{"compound": "InAl3P4", "space_group": "P-43m", "system": "Sn on In's site, an ordered alloy", "method": "HSE06", "nearest-neighbour Sn–P distance, charge state +1 [Å]": 2.51, "off-centre displacement of the Sn atom at charge +1 [Å]": 0.01}